1. perovskite CaTiO3 with 1 Na for Ca and 1 F for O in 8 formula units, lowest arrangement found, stress-free, space group Pm: r2SCAN+rVV10 (remark: not checked against measurements) CN_eff(Na) 6.8, maximum Na displacement from the ideal position 0.14 angstrom, average Ti–ligand bond length 1.944 angstrom, shortest Ti–X bond (X = any bonded atom) 1.855 angstrom, CN_eff(Ti) 5.8, maximum Ti displacement from the ideal position 0.14 angstrom